the decomposition of surface-bound MoO₂F to surface-bound MoO₂ and F on Mo(110) with 16.9 coadsorbed Si atoms per nm² (1.12 nm² cell) was studied in optB88-vdW//rev-vdW-DF2 (remark: the same calculation in rev-vdW-DF2 missed its lab check on clean surfaces' barriers; the barrier may be too high, as the path starts above the reactants' lowest state), where its ETS − E(separately adsorbed products) equals 1.14 eV and its change in apparent activation energy relative to the clean surface, both measured from the gas phase equals 2.11 eV.